monoclinic TiSnSe₄ (P2/m), 2D sheet, thickness 1 layer by vdW-DF2 -> work function Φ 6.08 eV
monoclinic Ti₂NbTaAl₈ (Cm) by DFT-PBEsol -> mean atomic volume 15.7 Å3/atom
triclinic ordered Sn₀.₂₅Si₀.₂₅Ge₀.₅ (P1), neutral Si antisite on the Ge site (site 4 of 4), supercell of 32 atoms by DFT-PBE -> average outward displacement of the defect's nearest neighbors -0.046 Å, maximum change in position of a host atom 0.048 Å
tetragonal YInN₂ (P4/mmm), (1 1 0) surface, slab thickness = 7.2 Å by DFT-PBEsol (remark: doubtful: it includes the strain energy of another functional's geometry) -> specific surface energy 0.98 J/m^2
rhombohedral LiGdSe₂ (R3̄m), neutral Li vacancy, 28-atom simulation cell, with respect to the elemental phases by r²SCAN+D4 (remark: doubtful: it includes the strain energy of another functional's geometry) -> E_f 3.33 eV
argutite (germanium dioxide) by PBE+D3(BJ) (remark: doubtful: it includes the strain energy of another functional's geometry) -> heat of formation -1.70 eV per atom [measured: formation enthalpy -138.6 kcal/mol (tetragonal, 298 K)]
triclinic lead titanate (P1̄), substitutional Al on the Pb site, 1 out of 8 by PET-OMat-S (machine-learned potential) -> substitution energy -2.43 eV
orthorhombic Au₂AgSn (Cmcm), (0 1 0) surface, slab thickness = 10.2 Å by DFT-r2SCAN (remark: doubtful) -> electronic DOS in a window of about ±0.2 eV centered on the Fermi energy 0.360 states/eV per atom